Simulation summary

crystal; space group; case; method; remark; result; lab value
Ga6InN8Y; C2/m; -; PBEsol; -; atomic volume 10.6 A^3/atom; -
FeNi2Pt; F-43m; -; EAM (force field); -; "Hill shear modulus 53.25 GPa; VRH Young's modulus 146.8 GPa; C11 220.6 GPa; C12 190.6 GPa; C44 115.2 GPa; isotropic Poisson ratio (VRH) 0.378"; -
OPTa; P21/c; -; MACE-MPA-0 (machine-learned potential); doubtful: it relaxed to a cell whose proportions differ from the given one's by over 8%; lowest optical-branch frequency at the BZ center (negative for an imaginary mode) 33.34 cm⁻¹; -
Sn2TeS; P4/mmm; -; PBE; -; atomic volume 29.6 A^3/atom; -
O5Ta2; Cm; -; PBEsol; -; me* 2.38 mₑ; -
CuO2Sn; P4mm; under biaxial strain of +1.5% in the (001) plane; rev-vdW-DF2; doubtful; "D(E) averaged from about 0.2 eV below to about 0.2 eV above EF 0.478 states/eV per atom; mean carrier speed at the Fermi energy 3.075 10⁵ m/s"; -
hexagonal CdTe; -; -; PET-MAD-S 1.6+D3(BJ) (machine-learned potential); -; "C44 10.54 GPa; isotropic Poisson ratio (VRH) 0.355; polycrystalline longitudinal elastic wave velocity vl 3.147 km s⁻¹; transverse elastic wave velocity in the polycrystal 1.492 km s⁻¹; elastic Debye temperature θD 153.5 K"; "CdTe (F-43m): longitudinal speed of sound = 3.08 km/s; CdTe (sphalerite, F-43m): Debye temperature = 163 K (0 K); CdTe (zincblende, F-43m): Poisson's ratio = 0.41, transverse speed of sound = 1.7 km/s (300 K)"
Ge4Si4Ti3Zr; C2; -; r2SCAN+rVV10; -; D(E) averaged from about 0.4 eV below to about 0.4 eV above EF 0.340 states/eV per atom; -
Hf2LiO6Sb; I-42m; at 8 GPa; PBEsol; -; relative volume change -4.376 %; -
Ru5Pt3; P-6m2; +2% biaxial strain in the (0001) plane, other dimensions held; vdW-DF-C09; -; D(E) averaged from about 0.2 eV below to about 0.2 eV above EF 1.193 states/eV per atom; -
CdF2; P42/mnm; -; PBE; -; low-frequency dielectric constant 7.5; CdF2 (Fm-3m): static permittivity = 8.33 (300 K, at 0.1-10 MHz)
Cd8Ir3Ni3; C2/m; under biaxial strain of +2.4% in the (010) plane; PBE; doubtful; strain energy per atom 6.929 meV per atom; -
GaGeY; P-62m; -; PBEsol; doubtful; D(E) averaged from about 0.2 eV below to about 0.2 eV above EF 0.353 states/eV per atom; -
WMoS4; P-6m2; +2% uniaxial strain along [11-20], other dimensions held; optB88-vdW; -; me* 0.68 mₑ; -
In3AlO6; R3; +1.5% uniaxial strain along [1-100], other dimensions held; PBEsol; doubtful; hole effective mass (harmonic mean over directions) 2.772 mₑ; -
Cd2MgS5Zn2; R3m; at 4 GPa; WC; -; atomic volume 21.2 A^3/atom; -